| compound | space group | measured | theory | result |
|---|---|---|---|---|
| B2 CoGa | - | a = 2.86 Å (B2) | PBEsol | D_calc 9.330 g/cm^3; nearest-neighbor distance averaged over all atoms 2.459 angstrom; a-axis length 2.840 angstrom; average of the 8 shortest interatomic distances from the Ga site 2.459 angstrom |
| ordered In0.5Ga0.5Sb0.5As0.5 | R3m, #160 | - | PBE | D_calc 5.290 g/cm^3; nearest-neighbor distance averaged over all atoms 2.616 angstrom; a-axis length 4.386 angstrom; c 43.11 angstrom; average of the 4 shortest interatomic distances from the Sb site 2.765 angstrom |
| AlB3P4 | Pmm2, #25 | - | r2SCAN+D3(BJ) | D_calc 2.121 g/cm^3; nearest-neighbor distance averaged over all atoms 1.909 angstrom; a-axis length 3.340 angstrom; b-axis length 7.207 angstrom; c 5.961 angstrom; mean distance between the P site and its first-shell neighbors 1.911 angstrom |
| Zr2V3Mn | R-3m, #166 | - | PBEsol | D_calc 7.011 g/cm^3; nearest-neighbor distance averaged over all atoms 2.610 angstrom; a-axis length 5.204 angstrom; c 11.82 angstrom; average of the 6 shortest interatomic distances from the Mn site 2.478 angstrom |
| NbZrGe2O8 | I-4m2, #119 | - | PBEsol | D_calc 5.491 g/cm^3; nearest-neighbor distance averaged over all atoms 1.815 angstrom; a-axis length 6.669 angstrom; c 6.220 angstrom; average of the 8 shortest interatomic distances from the Nb site 2.160 angstrom |
| SnSSe | Cc, #9 | - | r²SCAN | D_calc 4.140 g/cm^3; nearest-neighbor distance averaged over all atoms 2.457 angstrom |
| Na3Cu3NAs | Pmmm, #47 | - | PBE | D_calc 2.683 g/cm^3; nearest-neighbor distance averaged over all atoms 2.244 angstrom; a-axis length 4.952 angstrom; b-axis length 5.363 angstrom; c 8.124 angstrom; average of the 2 shortest interatomic distances from the Na site 2.613 angstrom |
| LiFeS2 | C2/m, #12 | - | PBEsol | D_calc 3.831 g/cm^3; nearest-neighbor distance averaged over all atoms 2.334 angstrom; a-axis length 5.834 angstrom; b-axis length 3.383 angstrom; c 5.575 angstrom; β (conventional cell) 90.11 degrees |